Compound & Space group & Method & Result \\
\hline
FePd$_{9}$Sb$_{2}$ & P4/mmm & r2SCAN meta-GGA & states at Fermi level with spin-orbit coupling 0.43 per eV per atom \\
KCu2(SeO4)2(OH)2 & C2/m & HSE06 hybrid DFT & sizes of the largest moments within atomic spheres (Cu) 0.66 μB \\
BaLa$_{3}$Mg$_{4}$ & Pmmm & r2SCAN meta-GGA & states at the Fermi level 0.96 per eV per atom \\
Sc$_{3}$RhAl$_{2}$ & P4/mmm & r2SCAN meta-GGA & elastic constant (C11) 123 GPa; elastic constant (C12) 96.4 GPa; elastic constant (C13) 80.1 GPa; elastic constant (C33) 121 GPa; elastic constant (C44) 70.7 GPa; elastic constant (C66) 84.5 GPa \\